Calculated properties

When the band of the bend of CH bonded to two C and Hf (the 6th highest in wavenumber of 6 such; 3 modes per cell) at the reacting site before the step O-H* + (O)2Hf(C5H5)(NMe2)* → (O)3Hf(C5H5)* + HNMe2 (earlier: HfCp(NMe2)3 binds at O-H and loses NMe2 as HNMe2, then the grafted group loses NMe2 as HNMe2 to another O-H) on SiO2 (amorphous, surface OH: 4.1 nm⁻²) (cell area 1.5 nm²) is calculated with r2SCAN+rVV10 (remark: such values missed their lab check in r2SCAN+rVV10; one small patch, and a learned potential made the glass), the intensity-weighted band centre (harmonic) is 825 cm⁻¹ and the harmonic frequency ω of the deuterated analog (D for H) is 628 cm⁻¹.